Simulation summary

formula & system & method & remark & electron affinity (from the bulk band edge, mean of both faces) [eV] \\
\hline
a free-standing (110) film of 8 cation layers cut from polar orthorhombic (Pca21) HfO2 & polar axis c, with 1 × (O replaced by 2 F) on each face per 36 Å² cell & r2SCAN+rVV10 & not checked against measurements; the k-mesh can miss a band edge & 3.39 \\